Simulation summary

crystal	space group	theory	formation energy [eV/atom]
tetragonal Ti4MoCu3	P4mm	revTPSS	0.0
Ga5P3Sb2	R3m	PET-OMAD-S (machine-learned potential)	-0.2
trigonal WPtS3Te	P3m1	rVV10	-0.3
orthorhombic CaZnAuAl	Cmc21	r²SCAN+SOC	-0.6